{"formula": "IrCu2Ag", "sg": "P-3", "xc": "r²SCAN", "density [g/cm³]": 12.54, "energy above competing phases [meV/atom]": 82, "cohesive energy [eV/atom]": 4.36, "states at Fermi level [per eV per atom]": 0.49}
{"formula": "NiSe4", "sg": "P21", "xc": "r2SCAN+rVV10", "density [g/cm³]": 5.42, "cohesive energy [eV/atom]": 3.32, "states at Fermi level [per eV per atom]": 0.067}
{"formula": "cubic CoTe2", "sg": "Pa-3, No. 205", "xc": "r²SCAN", "density [g/cm³]": 8.05, "energy above competing phases [meV/atom]": 22, "cohesive energy [eV/atom]": 3.23, "states at Fermi level [per eV per atom]": 0.27, "experiment": "CoTe2 (marcasite, Pnnm): density = 8 g/cm³ (from X-ray cell), cohesive energy = 3.1 eV per atom (atomization enthalpy at 298 K, emf cell)"}
{"formula": "tetragonal Mo5Si2", "sg": "P42/mmc, No. 131", "xc": "r²SCAN", "density [g/cm³]": 8.76, "energy above competing phases [meV/atom]": 67, "cohesive energy [eV/atom]": 5.64, "states at Fermi level [per eV per atom]": 0.51}
{"formula": "rhombohedral B6O", "sg": "R-3m, No. 166", "xc": "r2SCAN+rVV10", "density [g/cm³]": 2.63, "energy above competing phases [meV/atom]": -42, "cohesive energy [eV/atom]": 6.57, "experiment": "density = 2.64 g/cm³ (B4C type, powder)"}
{"formula": "monoclinic FeAgAl2", "sg": "C2/m, No. 12", "xc": "r²SCAN", "density [g/cm³]": 6.25, "energy above competing phases [meV/atom]": 129, "cohesive energy [eV/atom]": 3.74, "states at Fermi level [per eV per atom]": 0.30}
{"formula": "tetragonal Cs2KNiF6", "sg": "I4/mmm, No. 139", "xc": "r2SCAN+U", "density [g/cm³]": 4.46, "energy above competing phases [meV/atom]": -26}
{"formula": "CaRuSb2Te6", "sg": "P2/m", "xc": "r²SCAN", "density [g/cm³]": 6.15, "energy above competing phases [meV/atom]": 84, "cohesive energy [eV/atom]": 3.19, "states at Fermi level [per eV per atom]": 0.04}
{"formula": "orthorhombic Ca3Ti3Cu4", "sg": "Amm2, No. 38", "xc": "r²SCAN", "density [g/cm³]": 3.92, "energy above competing phases [meV/atom]": 79, "cohesive energy [eV/atom]": 3.62, "states at Fermi level [per eV per atom]": 0.85}
{"formula": "monoclinic LaNiB", "sg": "C2/m, No. 12", "xc": "r²SCAN", "density [g/cm³]": 7.39, "energy above competing phases [meV/atom]": 174, "cohesive energy [eV/atom]": 5.18, "states at Fermi level [per eV per atom]": 0.49}
{"formula": "MnCuZnP2", "sg": "Cm", "xc": "r2SCAN+rVV10", "density [g/cm³]": 5.27, "energy above competing phases [meV/atom]": 71, "cohesive energy [eV/atom]": 3.56, "states at Fermi level [per eV per atom]": 0.27}
{"formula": "orthorhombic MgVSiO4", "sg": "Imma, No. 74", "xc": "r²SCAN", "density [g/cm³]": 4.11, "energy above competing phases [meV/atom]": 30, "cohesive energy [eV/atom]": 6.02}
{"formula": "cubic Cr6GaGe", "sg": "Pm-3, No. 200", "xc": "r²SCAN", "density [g/cm³]": 7.20, "energy above competing phases [meV/atom]": 79, "cohesive energy [eV/atom]": 3.43, "states at Fermi level [per eV per atom]": 0.48}
{"formula": "Nb3N4", "sg": "C2/c", "case": "no spin", "xc": "r²SCAN", "density [g/cm³]": 6.92, "cohesive energy [eV/atom]": 6.69, "states at Fermi level [per eV per atom]": 0.174}
{"formula": "orthorhombic Pd2InSb3", "sg": "C2221, No. 20", "case": "non-spin-polarized", "xc": "r2SCAN+rVV10", "density [g/cm³]": 8.64, "cohesive energy [eV/atom]": 3.58, "states at Fermi level [per eV per atom]": 0.388}
{"formula": "orthorhombic YFe2SiC", "sg": "Cmcm, No. 63", "xc": "r²SCAN", "density [g/cm³]": 5.89, "energy above competing phases [meV/atom]": -12, "cohesive energy [eV/atom]": 5.59, "states at Fermi level [per eV per atom]": 0.35}